First-principles data

## SrPbO2 (P4/mmm)
SevenNet-0 (machine-learned potential) results
cell volume per atom: 18.0 Å^3/atom

## (11-20) SrZnGa surface (P63/mmc), 9.1 Å film
r2SCAN+SOC results
remark: doubtful: it includes the strain energy of another functional's geometry
E_surf: 0.94 J m⁻²

## (010) Rh2Ni surface (Pmmn), 9.2 Å film
DFT-HSE06 results
remark: doubtful
magnetic moment per atom: 1.20 μB per atom

## MgYAuCu, thin film exposing the (110) face, about 7 Å thick
DFT-PBEsol results
remark: doubtful
N(E) within ~0.2 eV of EF: 0.530 states/eV per atom

## CaLaCuSe2Te (Cmcm), Pb at the Cu position, 1 in 6
r2SCAN+rVV10 results
substitution energy E_sub: 2.44 eV

## Sr2SnO4 (Cmce), Ta at the Sn position, 1 in 4
AM05 results
remark: doubtful: it includes the strain energy of another functional's geometry
substitution energy E_sub: -2.64 eV

## (10-10) Y3RuIn3Ge2 surface (P-62m), 6.3 Å film
DFT-r2SCAN results
N(E) within ~0.2 eV of EF: 0.548 states/eV per atom

## LiMnSb (P4/nmm)
DFT-PBEsol results
maximum site-projected spin moment: 3.780 Bohr magnetons